Computed values

Calculations on the reaction Ru(cyclo[CCHCHCHCH])(CH3)(CO)2* → Ru(CH3)(CO)2* + cyclo[CCHCHCHCH]* on Ru(0001) with harmonic transition-state theory on rev-vdW-DF2 (remark: this method missed its lab check on barriers; a ligand is bound by another atom than usual) yield a log10 of the reverse rate constant in s⁻¹ at 300 °C, per site at unit coverages of 10.9. Calculations on the reaction MoCp(CO)2(NO)* + O* → Mo(CO)2(NO)* + cyclo[CH(O)CHCHCHCH]* on Mo(111) with harmonic transition-state theory on RPBE//rev-vdW-DF2 (remark: the path's real top is probably higher; only an estimate, as no saddle converged) yield a log10 of the reverse rate constant in s⁻¹ at 300 °C, per site at unit coverages of -0.3. With harmonic transition-state theory on r2SCAN+rVV10//rev-vdW-DF2, we obtain for the surface reaction SiCl<sub>2</sub>I_ads → SiClI_ads + Cl_ads on tetragonal MoSi<sub>2</sub>(110) terminated by both Mo and Si atoms (remark: the same calculation in rev-vdW-DF2 missed its lab check on barriers) a log10 of the reverse rate constant in s⁻¹ at 300 °C, per site at unit coverages of 9.9. Calculations on the reaction CoCp(CO)2* + O* → Co(cyclo[CCHCHCHCH])(CO)2* + OH* on Co(0001) with harmonic transition-state theory on optB88-vdW//rev-vdW-DF2 (remark: the same calculation in rev-vdW-DF2 missed its lab check on barriers; a ligand is bound by another atom than usual; an adsorbate's ring lies on the surface, and has nearly left its metal) yield a log10 of the reverse rate constant in s⁻¹ at 300 °C, per site at unit coverages of 4.2. With harmonic transition-state theory on rev-vdW-DF2, we obtain for H loss from adsorbed AlH(CH<sub>3</sub>)<sub>2</sub> to give Al(CH<sub>3</sub>)<sub>2</sub>* and H* on the Al/Rh termination of RhAl(110) after preadsorption of 5.9 Cl atoms nm⁻² (surface cell area 1.01 nm²) (remark: this method missed its lab check on clean surfaces' barriers; the layer rearranges into a higher form than its reference, and a lower one may exist) a log10 of the reverse rate constant in s⁻¹ at 300 °C, per site at unit coverages of 12.8 and a log10 of the unblocked reaction probability per gas-surface encounter at 300 °C (no blocking by the layer) of 0.0. Calculations on the reaction Al(CH3)3* → Al(CH3)2* + CH3* on Al-terminated γ-TiAl(110) precovered with 17.5 F per nm² (surface cell area 1.37 nm²) with harmonic transition-state theory on rev-vdW-DF2 (remark: this method missed its lab check on clean surfaces' barriers; the surface itself rearranges; the layer rearranges into a lower form than its reference; the layer has a lower arrangement that the search missed; the barrier may be too high, as the path starts above the reactants' lowest state; the search may have missed a lower arrangement of the layer; may include a further rebuilding of the surface) yield a log10 of the reverse rate constant in s⁻¹ at 300 °C, per site at unit coverages of -4.3. With harmonic transition-state theory on rev-vdW-DF2, we obtain for Si<sub>3</sub>H<sub>8</sub>* → SiH<sub>3</sub>SiH<sub>2</sub>SiH<sub>2</sub>* + H* on Co/Si-terminated CoSi(100) with 4.3 preadsorbed PF<sub>3</sub> per nm² (surface cell area 1.17 nm²) (remark: this method missed its lab check on clean surfaces' barriers; an adsorbed state may be short-lived) a log10 of the reverse rate constant in s⁻¹ at 300 °C, per site at unit coverages of 12.1. Calculations on the reaction SiF* → F* + Si* on Si-terminated tetragonal WSi2(112) precovered with 12.1 O per nm² (surface cell area 1.24 nm²) with harmonic transition-state theory on rev-vdW-DF2 (remark: this method missed its lab check on clean surfaces' barriers; the surface itself rearranges; the layer rearranges into a higher form than its reference, and a lower one may exist; may include a further rebuilding of the surface) yield a log10 of the reverse rate constant in s⁻¹ at 300 °C, per site at unit coverages of 2.8. Calculations on *Al(CH<sub>3</sub>)<sub>2</sub>Cl<sub>2</sub> + *RuCl(CO)<sub>3</sub> → *Ru(CH<sub>3</sub>)Cl(CO)<sub>3</sub> + *Al(CH<sub>3</sub>)Cl<sub>2</sub> on the mixed Al/Ru-terminated RuAl(110) surface with harmonic transition-state theory on optB88-vdW//rev-vdW-DF2 (remark: the same calculation in rev-vdW-DF2 missed its lab check on barriers; the barrier may be far too high, as the path may not begin at the reactant's lowest pose; the path may not begin at the reactant's pose) yield a log10 of the reverse rate constant in s⁻¹ at 300 °C, per site at unit coverages of -8.4. With harmonic transition-state theory on optB88-vdW//rev-vdW-DF2, we obtain for the reaction TiCp2* + H* → Ti(Cp)* + CpH* on Si/Ti-terminated C54-TiSi2(131) (axes a < b < c) (remark: the same calculation in rev-vdW-DF2 missed its lab check on barriers; only an estimate, as no saddle converged) a log10 of the reverse rate constant in s⁻¹ at 300 °C, per site at unit coverages of 2.7. With harmonic transition-state theory on optB88-vdW//rev-vdW-DF2, we obtain for H transfer to the surface (SiH<sub>4</sub>* → SiH<sub>3</sub>* + H*) on the Si-terminated Mo<sub>3</sub>Si(110) slab with a preadsorbed I layer of 6.7 atoms nm⁻² (surface cell area 1.35 nm²) (remark: the same calculation in rev-vdW-DF2 missed its lab check on clean surfaces' barriers; the layer rearranges into a higher form than its reference, and a lower one may exist) a log10 of the reverse rate constant in s⁻¹ at 300 °C, per site at unit coverages of 9.0 and a log10 of the unblocked reaction probability per gas-surface encounter at 300 °C (no blocking by the layer) of -9.8. Calculations on the reaction Si3H8* → SiH3SiH2* + SiH3* on Ni-terminated δ-Ni2Si(100) (axes b < a < c) precovered with 2.9 PF3 per nm² (surface cell area 1.05 nm²) with harmonic transition-state theory on optB88-vdW//rev-vdW-DF2 (remark: the same calculation in rev-vdW-DF2 missed its lab check on clean surfaces' barriers; the layer rearranges into a higher form than its reference, and a lower one may exist; the barrier may be too low, as DFT didn't follow the whole path) yield a log10 of the reverse rate constant in s⁻¹ at 300 °C, per site at unit coverages of 1.8 and a log10 of the unblocked reaction probability per gas-surface encounter at 300 °C (no blocking by the layer) of 0.0. Calculations on the reaction Cu(CH3CH(CH2)CH3)* → Cu(CH3C(CH2)CH3)* + H* on Al/Cu-terminated θ-CuAl2(101) with harmonic transition-state theory on r2SCAN+rVV10//rev-vdW-DF2 (remark: the same calculation in rev-vdW-DF2 missed its lab check on barriers) yield a log10 of the reverse rate constant in s⁻¹ at 300 °C, per site at unit coverages of 5.5. With harmonic transition-state theory on rev-vdW-DF2, we obtain for the reaction SiH3SiHSiH3* → SiH3SiH* + SiH3* on Si-terminated HfSi(210) (axes b < c < a) (remark: this method missed its lab check on barriers; an adsorbate has partly split) a log10 of the reverse rate constant in s⁻¹ at 300 °C, per site at unit coverages of 8.1. With harmonic transition-state theory on RPBE//rev-vdW-DF2, we obtain for the reaction Ni(tmeda)Cl2* + Al(CH3)2* → Ni(tmeda)Cl* + Al(CH3)2Cl* on Ni(111) (tmeda: tetramethylethylenediamine) (remark: a bond is so stretched that an adsorbate may be little more than its pieces; a pose with a barely broken bond is lower; the path may rise further; only an estimate, as no saddle converged) a log10 of the reverse rate constant in s⁻¹ at 300 °C, per site at unit coverages of 6.4. With harmonic transition-state theory on RPBE//rev-vdW-DF2, we obtain for the surface reaction WCl<sub>5</sub>(ads) + AlH<sub>3</sub>Cl(ads) → WHCl<sub>5</sub>(ads) + AlH<sub>2</sub>Cl(ads) on W(110) (remark: a pose with a barely broken bond is lower; the path's real top is probably higher; only an estimate, as no saddle converged) a log10 of the reverse rate constant in s⁻¹ at 300 °C, per site at unit coverages of 13.1. Calculations on the reaction Si2H6* → 2 SiH3* on Si-terminated PtSi(011) (axes b < a < c) precovered with 17.7 Pt per nm² (surface cell area 1.58 nm²) with harmonic transition-state theory on RPBE//rev-vdW-DF2 (remark: a bond is so stretched that an adsorbate may be little more than its pieces; only an estimate, as no saddle converged; may be too fast, as any rise to the separated fragments isn't counted; a reactant or product has no intact minimum) yield a log10 of the reverse rate constant in s⁻¹ at 300 °C, per site at unit coverages of -14.6. Calculations on the reaction TiCp(NH)Cl3* → TiCpCl3* + NH* on N/Ti-terminated TiN(100) with harmonic transition-state theory on optB88-vdW//rev-vdW-DF2 (remark: the same calculation in rev-vdW-DF2 missed its lab check on barriers; an adsorbed state has a lower form, perhaps behind a barrier) yield a log10 of the reverse rate constant in s⁻¹ at 300 °C, per site at unit coverages of 7.1. With harmonic transition-state theory on RPBE//rev-vdW-DF2, we obtain for the dissociation of adsorbed CF<sub>3</sub>CHO into adsorbed CF<sub>3</sub>CO and H on Ir(100) (remark: no saddle was found on the path) a log10 of the reverse rate constant in s⁻¹ at 300 °C, per site at unit coverages of 5.1 and a log10 of the reactive uptake coefficient per gas-surface collision at T = 300 °C of -2.7. Calculations on the reaction HfCp2N* → HfCpN* + (Cp)* on Hf/N-terminated HfN(100) with harmonic transition-state theory on r2SCAN+rVV10//rev-vdW-DF2 (remark: the same calculation in rev-vdW-DF2 missed its lab check on barriers) yield a log10 of the reverse rate constant in s⁻¹ at 300 °C, per site at unit coverages of 9.7. Calculations on the reaction Zr(cyclo[CCHCHCHCH])(Cp)* → Zr(Cp)* + cyclo[CCHCHCHCH]* on Al-terminated D023-ZrAl3(110) with harmonic transition-state theory on r2SCAN+rVV10//rev-vdW-DF2 (remark: the same calculation in rev-vdW-DF2 missed its lab check on barriers) yield a log10 of the reverse rate constant in s⁻¹ at 300 °C, per site at unit coverages of 6.2. With harmonic transition-state theory on r2SCAN+rVV10//rev-vdW-DF2, we obtain for the reaction IrCp(CO)2* → Ir(cyclo[CCHCHCHCH])(CO)2* + H* on Al/Ir-terminated IrAl(110) (remark: the same calculation in rev-vdW-DF2 missed its lab check on barriers; an adsorbate's ring lies on the surface, and has nearly left its metal) a log10 of the reverse rate constant in s⁻¹ at 300 °C, per site at unit coverages of 3.9. With harmonic transition-state theory on r2SCAN+rVV10//rev-vdW-DF2, we obtain for the reaction AlH2(acac)* → AlH(acac)* + H* on Al-terminated NiAl(100) (acac: acetylacetonate) (remark: the same calculation in rev-vdW-DF2 missed its lab check on barriers) a log10 of the reverse rate constant in s⁻¹ at 300 °C, per site at unit coverages of 10.3 and a log10 of the reactive uptake coefficient per gas-surface collision at T = 300 °C of 0.0. With harmonic transition-state theory on RPBE//rev-vdW-DF2, we obtain for Cl transfer from adsorbed SiCl<sub>3</sub>F to the Ni/Si-terminated NiSi(010) surface (unit cell with b < a < c) to give SiCl<sub>2</sub>F* and Cl* a log10 of the reverse rate constant in s⁻¹ at 300 °C, per site at unit coverages of -2.0 and a log10 of the reactive uptake coefficient per gas-surface collision at T = 300 °C of -14.5.